We ran PBEsol+DMFT on orthorhombic RhMnCuSe4 in Imma (remark: not the ground state) and found that its largest lasting moment of a d shell in the paramagnet is 3.408 μB and its largest instantaneous moment of a d shell is 3.614 μB.